Simulation summary

r²SCAN-L run on CuHf2Sb3 (space group P-4m2) finished: formation energy = -0.4 eV per atom
PET-OMat-S (machine-learned potential) run on Rb2CAs2 (space group C2/m) finished: formation energy = 0.0 eV per atom
DFT-PBEsol run on Zr2NbCN (space group C2) finished: formation energy = -1.1 eV per atom
PET-OMAD-S (machine-learned potential) run on Si2CGe (space group I-42d) finished: formation energy = 0.1 eV per atom
DFT (LDA) run on pyrite-type GeO2 finished: formation energy = -1.8 eV per atom [experiment: GeO2 (phase not stated): formation enthalpy = -580 kJ/mol, or -2.004 eV/atom (298 K)]
PET-OMAD-S+D3(BJ) (machine-learned potential) run on Pb3Hg3S4Se2 (space group P3m1) finished: formation energy = -0.2 eV per atom
DFT-HSE06 run on ordered ZnS0.2Se0.8 (space group R3m) (remark: doubtful: it includes the strain energy of another functional's geometry) finished: formation energy = -0.9 eV per atom
PET-OMAD-S (machine-learned potential) run on Al3AsSb2 (space group P-4m2) finished: formation energy = -0.2 eV per atom
rev-vdW-DF2 run on ordered In2S2.5Te0.5 (space group C2/m) finished: formation energy = -0.5 eV per atom
SevenNet-l3i5 (machine-learned potential) run on Mg2BiAsO6 (space group Cmcm) finished: formation energy = -1.9 eV per atom
DFT-HSE06 run on Ta2WAl (space group Fm-3m) finished: formation energy = -0.1 eV per atom
PET-OMat-S (machine-learned potential) run on Ge2SSe (space group I-42d) (remark: doubtful: it relaxed to a cell whose proportions differ from the given one's by over 8%) finished: formation energy = 0.0 eV per atom